Q: What does r2SCAN give for in-plane Mg diffusion at the Ir(111)/TiN(111) coincidence interface (Ti-terminated TiN) (matched at 16:13 surface cells, rotated by 13.9°, TiN strained by 0.8% and 0.8%) (remark: this method missed its lab check; an idealized interface; metastable, as the host can rebuild around the defect)?
A: The energy of the Mg_Ir–V_Ir pair relative to the most stable Mg state there is 1.29 eV.